SevenNet-0 (machine-learned potential) run on In3AlP3As (Aem2), uniaxial strain ∥ [010]: -0.5% finished: average volume per atom = 25 Å^3/atom
PET-OMat-S (machine-learned potential) run on RuCuAl2 (P4/mmm) (remark: without LO-TO splitting) finished: top zone-centre optical mode = 412 cm-1
GLLB-SC run on GeBi2Te4, sheet, uniaxially strained by +1% along a shortest lattice vector finished: m_e* = 0.13 m_e
TPSS run on Pb3HfNb2O9 (Cmmm), -1% equibiaxial strain in (100) finished: density of electronic states g(E) within roughly 0.4 eV on either side of the Fermi level = 0.280 states/eV per atom
PET-OMat-S (machine-learned potential) run on CdHgSSe (P3m1), uniaxial strain ∥ [11-20]: +0.75% finished: ΔE vs. the undeformed cell = 0.216 meV atom⁻¹, uniaxial stress (+ tensile, − compressive) = 0.325 GPa
DFT-LDA run on VSeTe, sheet, uniaxial strain of +3% in the sheet plane, transverse to the shortest primitive vector, no Poisson relaxation finished: net magnetic moment μ = 0.2 Bohr magnetons per atom
AM05 run on HfSn3S7Se, sheet finished: calculated minimum direct band gap = 0.602 eV
PBEsol+D3(BJ) run on HgZnSe2 (P3m1) (remark: doubtful: it includes the strain energy of another functional's geometry) finished: formation energy from the elements = -0.3 eV atom⁻¹
DFT (PBEsol) run on Al4SbAs3 (P-43m), keeping the Ga4SbAs3 lattice finished: calculated band-gap energy = 0.7 eV
PET-OMat-S+D3(BJ) (machine-learned potential) run on LuCuPI (P3m1) finished: average volume per atom = 25 Å^3/atom
SevenNet-0 (machine-learned potential) run on CdScInO4 (R3m), +3% uniaxial strain along [0001], other dimensions held finished: ΔE vs. the undeformed cell = 7.793 meV atom⁻¹, uniaxial stress (+ tensile, − compressive) = 5.696 GPa
DFT (PBE) run on Tl3AsSe3 (thallium arsenic selenide) (R3m), +1% equibiaxial strain in (10-10) (remark: doubtful) finished: hole eff. mass (directional harmonic avg.) = 0.519 m_e
DFT (PBE) run on KNaH2S2 (Pm), -0.5% equibiaxial strain in (001) (remark: without LO-TO splitting) finished: top zone-centre optical mode = 2570 cm-1
DFT (PBEsol) run on InGaPAs (P3m1), -0.5% biaxial strain in the (11-20) plane finished: ΔE vs. the undeformed cell = 0.552 meV atom⁻¹, direction-averaged in-plane stress σ_ip (positive for tension) = -0.683 GPa
SevenNet-l3i5 (machine-learned potential) run on LiLaHfTiO6 (F-43m) finished: formation energy from the elements = -3.1 eV atom⁻¹
DFT (PBE) run on Ba3Ti2SnO9 (Amm2), uniaxial strain ∥ [001]: +2.4% (remark: doubtful) finished: hole eff. mass (directional harmonic avg.) = 1.491 m_e